DFT results

We ran SG4 on Cd1 Pb3 Sn1 Te5 (space group R3m, No. 160) and found that its calculated minimum direct energy gap is 0.420 eV.
We ran HSE06 hybrid DFT on K1 Rh1 Se2 (space group R3m, No. 160) ((0001) biaxial strain, ε = -1.5%) and found that its calculated Eg is 1.78 eV.
When Cd3ZnO4 (space group Pm) (+5.4% shear strain between [001] and [010]) is calculated with SOGGA11, the wavenumber of the lowest-lying optical phonon at the Brillouin zone centre (negative if imaginary) is 43.29 cm-1.
When rocksalt tin arsenide is calculated with DFT (PBEsol), the density of states N(E) averaged over approximately EF ± 0.4 eV is 0.353 states/eV per atom, the G_VRH is 37.81 GPa, the isotropic Young's modulus in the Voigt–Reuss–Hill (VRH) scheme is 96.91 GPa, the elastic constant C11 is 166.6 GPa, the elastic constant C12 is 27.71 GPa and the elastic constant C44 is 24.54 GPa.
When Cd1 Cu2 S2 Se2 Sn1 (space group C2, No. 5) ((001) biaxial strain, ε = +0.75%) is calculated with r2SCAN meta-GGA, the energy relative to the unstrained structure is 0.681 meV/atom and the average in-plane normal stress (+ tensile, − compressive) is 0.635 GPa.
When Ta4RhCu (space group Cmmm) is calculated with HSE06 hybrid DFT, the bulk modulus B0 is 219 GPa.
When Ru2Mo3N5 (space group P-6m2) is calculated with PET-MAD-S 1.6 (machine-learned potential) (remark: without LO-TO splitting), the highest optical phonon frequency at Γ is 667 cm-1.
We ran PET-OMat-S (machine-learned potential) on Mo3 N6 V1 Zr2 (space group P312, No. 149) and found that its wavenumber of the lowest-lying optical phonon at the Brillouin zone centre (negative if imaginary) is 103.2 cm-1.